First-principles data

hybrid DFT (HSE06) predicts that H-decorated O vacancy near the interface of amorphous HfO2 on amorphous In2O3 (depth in a-HfO2 = 0.0 Å, relative to interface 1) (remark: one site in one model) has a net spin moment, q = +1 of 0.00 μB, a shortest bond length of the H atom, to In, charge state +1 of 2.085 Å and a net atomic charge on the H atom from IAO population analysis, charge state +1 of -0.30 e.

hybrid DFT (HSE06) gives an O vacancy near the interface of Al2O3 on As-terminated In0.5Ga0.5As(001) (4.1 Å into the amorphous Al2O3 from interface 1, the upper As-terminated (001) face of In0.5Ga0.5As against Al2O3, at a site bonded to 3 Al) (remark: one site in one model) a net spin moment, q = 0 of 0.00 μB and a shortest Al–Al internuclear distance across the vacancy with defect charge q = 0 of 2.61 Å.

r²SCAN+rVV10 gives a single O2 molecule on pristine free-standing 2D SiO2 (hexagonal bilayer) (noncovalently adsorbed) a net spin magnetisation of 2 μB.

hybrid DFT (HSE06) predicts that N on S's site in free-standing monolayer WS2 (2H) under 2% biaxial compression (remark: such sites, shapes and spins missed their lab check) has a total spin magnetization for charge state +1 of 0.0 μB, a minimum N–W distance for defect charge +1 of 1.96 Å, a Bader charge of N for the defect in charge state +1 of -1.23 e, a total spin magnetization for charge state 0 of 1 μB, a minimum N–W distance for defect charge 0 of 1.99 Å and a Bader charge of N for the defect in charge state 0 of -1.22 e.

hybrid DFT (HSE06) predicts that Cd on W's site in free-standing monolayer 2H-WSe2 (remark: such sites, shapes and spins missed their lab check) has a total spin magnetization for charge state +1 of 1 μB, a minimum Cd–Se distance for defect charge +1 of 2.72 Å, a Bader charge of Cd for the defect in charge state +1 of 0.79 e, a minimum Cd–Se distance for defect charge 0 of 2.72 Å, a Bader charge of Cd for the defect in charge state 0 of 0.80 e and a minimum Cd–Se distance for defect charge -1 of 2.71 Å.

hybrid DFT (HSE06) gives near-interfacial H_i defect in an a-Al2O3/a-In3GaZn2O8 stack (on the a-Al2O3 side, 0.2 Å from interface 2, bonds: 1 O at charge +1, 1 Ga at charge -1) (remark: one site in one model) a net spin moment, q = +1 of 0.00 μB, a shortest bond length of the H atom, to O, charge state +1 of 0.972 Å and a net atomic charge on the H atom from IAO population analysis, charge state +1 of 0.40 e.

hybrid DFT (HSE06) gives N-decorated O vacancy near the interface of amorphous SiO2 on amorphous InGaZnO4 (depth in a-SiO2 = 1.6 Å, relative to interface 1) (remark: one site in one model) a net spin moment, q = +1 of 0.00 μB, a shortest bond length of the N atom, to O, charge state +1 of 1.55 Å and a net atomic charge on the N atom from IAO population analysis, charge state +1 of -0.75 e.

hybrid DFT (HSE06) predicts that interstitial H near the interface of amorphous HfO2 on amorphous In3GaZn2O8 (0.8 Å into the amorphous In3GaZn2O8 from interface 2, bonded to 1 O at charge +1, bonded to 1 In at charge -1) (remark: one site in one model) has a net spin moment, q = -1 of 0.00 μB, a shortest bond length of the H atom, to In, charge state -1 of 1.789 Å and a net atomic charge on the H atom from IAO population analysis, charge state -1 of -0.24 e.

hybrid DFT (HSE06) gives an O vacancy near the interface of amorphous ZrO2 on amorphous Al2O3 (5.6 Å into the amorphous ZrO2 from interface 2, at a site bonded to 3 Zr) (remark: one site in one model) a net spin moment, q = +1 of 1 μB, a shortest Zr–Zr internuclear distance across the vacancy with defect charge q = +1 of 3.51 Å and a largest Hirshfeld-projected spin on any one atom, an Zr atom, charge state +1 of 0.32 μB.

hybrid DFT (HSE06) predicts that C_i near the SiO2/4H-SiC(1-100) interface (a-SiO2, distance to interface 1 = 5.7 Å, q = +2: bonds to 1 O + 1 Si, q = -2: bonds to 1 O + 2 Si) (remark: one site in one model) has a net spin moment, q = 0 of 0.00 μB, a shortest bond length of the C atom, to O, charge state 0 of 1.211 Å and a net atomic charge on the C atom from IAO population analysis, charge state 0 of -0.19 e.

hybrid DFT (HSE06) gives O-vacancy defect near the interface of an amorphous Al2O3 film on amorphous SiO2 (distance to interface 1 = 2.6 Å, in a-Al2O3, Al coordination number 3) (remark: one site in one model) a net spin moment, q = +2 of 0.00 μB and a shortest Al–Al internuclear distance across the vacancy with defect charge q = +2 of 3.19 Å.

hybrid DFT (HSE06) predicts that Te on Se's site in free-standing monolayer GaSe (remark: such sites, shapes and spins missed their lab check) has a total spin magnetization for charge state +1 of 1 μB, a minimum Te–Ga distance for defect charge +1 of 2.63 Å, a Bader charge of Te for the defect in charge state +1 of -0.49 e, a total spin magnetization for charge state 0 of 0.0 μB, a minimum Te–Ga distance for defect charge 0 of 2.64 Å and a Bader charge of Te for the defect in charge state 0 of -0.52 e.

hybrid DFT (HSE06) predicts that W_Mo–H_ad defect pair in a free-standing trigonal-prismatic (2H) MoSe2 monolayer (remark: the same atoms are lower as another defect; such sites, shapes and spins missed their lab check) has a total spin magnetization for charge state +1 of 0.0 μB, a minimum W–Se distance for defect charge +1 of 2.52 Å, a Bader charge of W for the defect in charge state +1 of 1.20 e, a minimum H–Se distance for defect charge +1 of 1.71 Å, a z(H) − z(outer atomic plane), charge state q = +1 of 0.15 Å and a Bader charge of H for the defect in charge state +1 of -0.05 e.

hybrid DFT (HSE06) predicts that an O vacancy with added F near the interface of SiO2 on Si0.75Ge0.25(001) strained to Si (depth in a-SiO2 = 1.8 Å, relative to interface 1) (remark: one site in one model) has a net spin moment, q = 0 of 1 μB, a shortest bond length of the F atom, to Si, charge state 0 of 1.578 Å, a net atomic charge on the F atom from IAO population analysis, charge state 0 of -0.54 e and a largest Hirshfeld-projected spin on any one atom, an Si atom, charge state 0 of 0.56 μB.

hybrid DFT (HSE06) predicts that W_Mo–H_ad defect pair in a free-standing trigonal-prismatic (2H) MoS2 monolayer (remark: such sites, shapes and spins missed their lab check) has a total spin magnetization for charge state -1 of 0.0 μB, a minimum W–S distance for defect charge -1 of 2.39 Å, a Bader charge of W for the defect in charge state -1 of 1.50 e, a minimum H–S distance for defect charge -1 of 1.40 Å, a z(H) − z(outer atomic plane), charge state q = -1 of 1.11 Å and a Bader charge of H for the defect in charge state -1 of -0.05 e.

hybrid DFT (HSE06) predicts that a vacancy of Te beside a vacancy of Te in the same plane in free-standing monolayer 2H-MoTe2 (remark: the spin is unsure; may be a broken-symmetry spin state; such sites, shapes and spins missed their lab check) has a total spin magnetization for charge state -1 of 3 μB.